## a-Ta2O5 with an OH site density of 4.7 sites/nm², reaction O-H* + RuCpEt(CO)2 → O-RuEt(CO)2* + CpH (RuCpEt(CO)2 = dicarbonyl(cyclopentadienyl)(ethyl)ruthenium), A = 1.27 nm² per cell
r2SCAN+rVV10 results
remark: not checked against measurements; one patch of a glass that a learned potential made; the slab has a lower form
reaction energy (from the separated reactants to the adsorbed products): -0.26 eV
reaction energy (from the separated reactants to the separated products): 0.83 eV
desorption energy of the gaseous product: 1.09 eV

## amorphous oxide of In and Ga in the atomic ratio 1:5, Ga atom (neighbours O at 1.78, 1.81 and 1.81 Å; H at 1.88 Å; nearest metal In at 3.06 Å; 1.88 Å from the defect) at an O vacancy holding two H (charge +1; as H2; the missing O was bonded to 1 In and 2 Ga; nearest metals Ga at 1.9 Å, Ga at 2.2 Å, In at 2.4 Å, Ga at 3.3 Å and Ga at 3.6 Å)
HSE06 on r2SCAN geometries results
remark: not checked against measurements; a learned potential made the glass; this method's Ga and In couplings were 30 to 70% too small in two measured radicals; the isotropic part lacks core polarization; this form is never the stable one in HSE06
isotropic ⁶⁹Ga hyperfine coupling: 205 MHz
principal ⁶⁹Ga hyperfine value (smallest in size): 179 MHz
principal ⁶⁹Ga hyperfine value (middle in size): 185 MHz
principal ⁶⁹Ga hyperfine value (largest in size): 250 MHz